Calculated properties

1. AuCu₈ (I4/mmm): SevenNet-l3i5 (machine-learned potential) frequency of the lowest Γ-point optical mode (negative values denote imaginary frequencies) 97.66 cm-1
2. SnPb₃STe₃ (P3m1): SevenNet-l3i5 (machine-learned potential) frequency of the lowest Γ-point optical mode (negative values denote imaginary frequencies) -50.76 cm-1
3. V₂CrFe₉ (P4/mmm): GGA-PBEsol (remark: doubtful: it relaxed to a cell whose proportions differ from the given one's by over 8%) frequency of the lowest Γ-point optical mode (negative values denote imaginary frequencies) 124.3 cm-1
4. BaIr₂In₅ (Immm): MACE-MPA-0 (machine-learned potential) frequency of the lowest Γ-point optical mode (negative values denote imaginary frequencies) 36.31 cm-1
5. C₈H₁₀ClN₃O (P1̄), under 1.5 GPa pressure: PET-OMAD-S+D3(BJ) (machine-learned potential) (remark: doubtful: it relaxed to a cell whose proportions differ from the given one's by over 8%) frequency of the lowest Γ-point optical mode (negative values denote imaginary frequencies) 51.30 cm-1
6. LaScAl₂O₆ (P3̄m1): MACE-MPA-0 (machine-learned potential) frequency of the lowest Γ-point optical mode (negative values denote imaginary frequencies) 105.9 cm-1
7. Rb₂LiI₃Br₆ (C2/m): PET-OMAD-S (machine-learned potential) frequency of the lowest Γ-point optical mode (negative values denote imaginary frequencies) -96.22 cm-1
8. CuInSeS (P4̄): PET-MAD-S 1.6 (machine-learned potential) frequency of the lowest Γ-point optical mode (negative values denote imaginary frequencies) 46.43 cm-1
9. Ge₇SSe₅Te (R3m): PET-OMAD-S (machine-learned potential) frequency of the lowest Γ-point optical mode (negative values denote imaginary frequencies) 31.99 cm-1
10. La₃In₃Se₂S₄ (P1): PET-OMAD-S (machine-learned potential) frequency of the lowest Γ-point optical mode (negative values denote imaginary frequencies) 37.91 cm-1
11. TaPt4Ni4 (I4/mmm): PET-OMat-S (machine-learned potential) frequency of the lowest Γ-point optical mode (negative values denote imaginary frequencies) 67.93 cm-1
12. ordered Mg₀.₄Cd₀.₂Zn₀.₄Se (I4̄m2): PET-OMat-S (machine-learned potential) frequency of the lowest Γ-point optical mode (negative values denote imaginary frequencies) 41.49 cm-1
13. MgY₂Ag (P4mm): PET-OMat-S (machine-learned potential) frequency of the lowest Γ-point optical mode (negative values denote imaginary frequencies) 90.20 cm-1
14. RhCoZnAl (F4̄3m): MACE-MPA-0 (machine-learned potential) frequency of the lowest Γ-point optical mode (negative values denote imaginary frequencies) 193.2 cm-1
15. Sc6MoO12 (R-3): GGA-PBEsol frequency of the lowest Γ-point optical mode (negative values denote imaginary frequencies) 125.0 cm-1, ⟨ε∞⟩ 5.656, n_avg (long-wavelength limit, mean over directions) 2.378, birefringence (ne − no) -0.053
16. MnCo₇ (P6̄m2): r²SCAN (remark: doubtful) frequency of the lowest Γ-point optical mode (negative values denote imaginary frequencies) 60.25 cm-1